First-principles data

r2SCAN molecular dynamics run on initially clean Si(100)-p(2×2) (asymmetric dimers) with 5.1 Cl/nm² added, recoil ejection of SiCl from the surface, SiCl group with 3 Si–Si bonds to the solid and its Si at 1.94 Å below the outermost atom, launched as a whole with 9.406 eV along the outward normal, 1.18 nm² surface cell, T = 0 K, single trajectory finished: vertical displacement of SiCl at 9.77 fs = 0.51 Å, vertical displacement of SiCl at 20.33 fs = 1.01 Å, vertical displacement of SiCl at 34.08 fs = 1.55 Å, vertical displacement of SiCl at 48.19 fs = 2.00 Å, vertical displacement of SiCl at 69.14 fs = 2.56 Å, vertical displacement of SiCl at 91.56 fs = 3.05 Å